1. Ho₇Au₂Te₂ (space group C2/m, no. 12): r²SCAN states at the Fermi level per eV per atom of its element (Ho 5d) 0.74, states at the Fermi level per eV per atom of its element (Au 5d) 0.067, states at the Fermi level per eV per atom of its element (Te 5s) 0.009, states at the Fermi level per eV per atom of its element (Te 5p) 0.046
2. Ba₂ZnSn (space group Fm3̄m, no. 225): r²SCAN states at the Fermi level per eV per atom of its element (Ba 5d) 0.034, states at the Fermi level per eV per atom of its element (Zn 3d) 0.00, states at the Fermi level per eV per atom of its element (Sn 5s) 0.009, states at the Fermi level per eV per atom of its element (Sn 5p) 0.018
3. Ba₂Au₅Zn₅ (space group Amm2, no. 38): r²SCAN states at the Fermi level per eV per atom of its element (Ba 5d) 0.83, states at the Fermi level per eV per atom of its element (Au 5d) 0.057, states at the Fermi level per eV per atom of its element (Zn 3d) 0.007
4. Ca₃Ni₂Ga₂ (space group Pbcm, no. 57): r²SCAN states at the Fermi level per eV per atom of its element (Ca 3d) 0.29, states at the Fermi level per eV per atom of its element (Ni 3d) 0.45, states at the Fermi level per eV per atom of its element (Ga 4s) 0.019, states at the Fermi level per eV per atom of its element (Ga 4p) 0.77
5. Ag₅AsS₅ (space group C2/m, no. 12): r²SCAN states at the Fermi level per eV per atom of its element (Ag 4d) 0.19, states at the Fermi level per eV per atom of its element (As 4s) 0.078, states at the Fermi level per eV per atom of its element (As 4p) 0.35, states at the Fermi level per eV per atom of its element (S 3p) 0.48
6. LaSc₃Ni₈ (space group P3m1, no. 156): r²SCAN states at the Fermi level per eV per atom of its element (La 5d) 0.50, states at the Fermi level per eV per atom of its element (La 4f) 0.064, states at the Fermi level per eV per atom of its element (Sc 3d) 0.49, states at the Fermi level per eV per atom of its element (Ni 3d) 0.60
7. Ru2NbIn (space group Fm-3m): r²SCAN states at the Fermi level per eV per atom of its element (Ru 4d) 0.030, states at the Fermi level per eV per atom of its element (Nb 4d) 0.10, states at the Fermi level per eV per atom of its element (In 5s) 0.00, states at the Fermi level per eV per atom of its element (In 5p) 0.004
8. Y3Mg3RhZn2 (space group P-62m): r²SCAN states at the Fermi level per eV per atom of its element (Y 4d) 2.02, states at the Fermi level per eV per atom of its element (Rh 4d) 0.56, states at the Fermi level per eV per atom of its element (Zn 3d) 0.019
9. ordered Sr₁.₅Ca₀.₅Sb (space group Immm, no. 71): r2SCAN+rVV10 states at the Fermi level per eV per atom of its element (Sr 4d) 0.16, states at the Fermi level per eV per atom of its element (Ca 3d) 0.18, states at the Fermi level per eV per atom of its element (Sb 5s) 0.006, states at the Fermi level per eV per atom of its element (Sb 5p) 0.036
10. HfRh₃Ge₂ (space group P6₃/mmc, no. 194): r²SCAN states at the Fermi level per eV per atom of its element (Hf 5d) 0.47, states at the Fermi level per eV per atom of its element (Rh 4d) 0.20, states at the Fermi level per eV per atom of its element (Ge 4s) 0.024, states at the Fermi level per eV per atom of its element (Ge 4p) 0.14
11. ZrFeCoSn (space group F4̄3m, no. 216): r²SCAN states at the Fermi level per eV per atom of its element (Zr 4d) 0.23, states at the Fermi level per eV per atom of its element (Fe 3d) 0.47, states at the Fermi level per eV per atom of its element (Co 3d) 0.38, states at the Fermi level per eV per atom of its element (Sn 5s) 0.009, states at the Fermi level per eV per atom of its element (Sn 5p) 0.13
12. Ag4TeS4 (space group I4/m): r²SCAN states at the Fermi level per eV per atom of its element (Ag 4d) 0.28, states at the Fermi level per eV per atom of its element (Te 5s) 0.21, states at the Fermi level per eV per atom of its element (Te 5p) 0.34, states at the Fermi level per eV per atom of its element (S 3p) 0.78
13. LaNi₅P₂ (space group Immm, no. 71): r²SCAN states at the Fermi level per eV per atom of its element (La 5d) 0.45, states at the Fermi level per eV per atom of its element (La 4f) 0.069, states at the Fermi level per eV per atom of its element (Ni 3d) 0.76, states at the Fermi level per eV per atom of its element (P 3p) 0.43
14. La₂NiPt₄Sb₃ (space group P4̄m2, no. 115): r²SCAN states at the Fermi level per eV per atom of its element (La 5d) 0.60, states at the Fermi level per eV per atom of its element (La 4f) 0.091, states at the Fermi level per eV per atom of its element (Ni 3d) 0.80, states at the Fermi level per eV per atom of its element (Pt 5d) 0.30, states at the Fermi level per eV per atom of its element (Sb 5s) 0.027, states at the Fermi level per eV per atom of its element (Sb 5p) 0.32
15. Hf₅ZrAl₃ (space group P6₃/mcm, no. 193): r²SCAN states at the Fermi level per eV per atom of its element (Hf 5d) 0.98, states at the Fermi level per eV per atom of its element (Zr 4d) 1.06, states at the Fermi level per eV per atom of its element (Al 3p) 0.20
16. Ca₂W₂N₅ (space group C2/m, no. 12): r²SCAN states at the Fermi level per eV per atom of its element (Ca 3d) 0.049, states at the Fermi level per eV per atom of its element (W 5d) 0.47, states at the Fermi level per eV per atom of its element (N 2p) 0.053